| compound | space group | system | functional | remark | surface energy σ [J/m^2] |
|---|---|---|---|---|---|
| Fe6Si2P (21-31) surface | P-62m | - | DFT-r2SCAN | - | 1.83 |
| Pd2Ba3 (001) surface | C2/m | - | DFT-r2SCAN | - | 0.28 |
| In3GaO6 | Pna21 | (010) surface | DFT-r2SCAN | - | 1.38 |
| Ba18AgN6F17 | P1 | (100) surface | DFT-r2SCAN | - | 0.24 |
| CoFeP (111) surface | F-43m | - | DFT-r2SCAN | - | 1.72 |
| LaPt12 | I4/mmm | (110) surface | DFT-r2SCAN | - | 1.56 |
| Zr2Se (310) surface | Pnnm | - | r2SCAN+rVV10 | - | 1.60 |
| IrTiO4 (010) surface | Cmmm | - | DFT-r2SCAN | - | 1.05 |
| AlBiTeO6 (11-22) surface | P312 | - | DFT-r2SCAN | - | 1.01 |
| Sn12Au3Pd8Os (010) surface | P2/m | - | DFT-r2SCAN | - | 0.95 |
| BaZnS2 | P3121 | (01-12) surface | DFT-r2SCAN | - | 0.53 |
| LaAgAl3 | I4mm | (110) surface | DFT-r2SCAN | - | 1.26 |
| W8Sr24PN31 (001) surface | Cm | - | DFT-r2SCAN | - | 0.75 |
| Ca3BeV12O32 | P1 | (111) surface | DFT-r2SCAN | - | 0.52 |
| In3Ta6C4 (0001) surface | P-6m2 | - | DFT-r2SCAN | - | 1.01 |
| FeNi24Ga4Si3 | Pm-3m | (100) surface | DFT-r2SCAN | - | 2.34 |
| Pa3P4 (321) surface | I-43d | - | DFT-r2SCAN | - | 1.41 |
| Zr3O3N2 | C2/c | (22-1) surface | DFT-r2SCAN | - | 1.10 |
| HfZnCu2Te4 (123) surface | I-4 | - | DFT-r2SCAN | may be polar | 0.29 |
| Cu7La6Sb8 (01-12) surface | R3 | - | DFT-r2SCAN | - | 0.92 |
| Rh3Y (20-21) surface | P6_3/mmc | - | DFT-r2SCAN | - | 2.02 |
| GaZn2GeSiAs5 (101) surface | C222_1 | - | r2SCAN+rVV10 | - | 0.87 |
| SnPd2Sr (11-24) surface | P6_3/mmc | - | DFT-r2SCAN | - | 0.93 |
| GaCu6Ge (112) surface | P4/mmm | - | DFT-r2SCAN | - | 1.12 |
| Cd8Ag6Pt3Ba2 (01-12) surface | R-3m | - | DFT-r2SCAN | - | 0.79 |
| GaCo2Dy (001) surface | Pmma | - | DFT-r2SCAN | - | 0.99 |
| radium carbonate (010) surface | Pbcm | - | r2SCAN+rVV10 | - | 0.35 |
| Cu3Ac (010) surface | Pnma | - | r2SCAN+rVV10 | - | 1.17 |
| InNiSc (102) surface | Pmma | spin-paired calculation | DFT-r2SCAN | - | 1.35 |
| ordered W0.25Mo0.75N (021) surface | Cmc2_1 | - | DFT-r2SCAN | - | 2.36 |
| Sn7Li3Te10 (112) surface | P4/mmm | - | DFT-r2SCAN | - | 0.20 |
| Fe3Sc2Si5 (201) surface | P4/mnc | - | DFT-r2SCAN | - | 1.87 |